Simulation summary

compound & space group & system & method & remark & result & experiment \\
\hline
Li2MnCoAs2 & P-4m2, No. 115 & (001) slab, 6.2 Å thin film & PBE & doubtful & electronic density of states near the Fermi level (within about 0.2 eV) 0.543 states/eV per atom; spin polarization near the Fermi level -6.77 %; maximum atom-resolved spin moment 2.450 Bohr magnetons & - \\
ordered Ge0.375Si0.625 & Cmm2, No. 35 & neutral germanium vacancy (VGe) (next to 1 Ge and 3 Si), supercell size: 32 atoms, chemical potential limit: Ge-rich & PBEsol & - & defect formation enthalpy ΔHf 3.12 eV & - \\
Li2HfF6 & P-31m, No. 162 & (11-20) slab, 7.5 Å thin film & HSE06@PBE & - & valence band maximum below the vacuum level 9.43 eV & - \\
Ag & - & (0001) thin film, ~7 Å thick & r2SCAN+SOC & - & E_vac − EF 4.48 eV & - \\
ordered AlP0.375As0.25Sb0.375 & P3m1, No. 156 & neutral arsenic-on-antimony antisite (AsSb) (site 1 of 3), 48-atom host supercell, chemical potentials taken from the elemental phases & LDA & - & defect formation enthalpy ΔHf -0.86 eV & - \\
rocksalt LaSe & Fm-3m, No. 225 & (110) slab, 12.8 Å thin film & rev-vdW-DF2 & - & computed VBM–CBM gap 0.00 eV & bulk LaSe (NaCl type, Fm-3m): band gap 0 eV (a metal, no gap) \\
HfTiO4 & I-4m2 & - & PBE & - & V/N 12.8 Å^3/atom & - \\
α-cristobalite GeO2 & - & fluorine on the oxygen site (FO), 1 of 16 replaced & RPBE & - & total magnetization of the cell 1 Bohr magnetons; maximum atom-resolved spin moment 0.341 Bohr magnetons & - \\